{"compound": "Li5AuO4", "space_group": "C2/m", "method": "GGA-PBEsol", "volume [Å³ per atom]": 10}
{"compound": "La1 Mg1 Sn2", "space_group": "No. 123", "method": "optB88-vdW", "volume [Å³ per atom]": 28}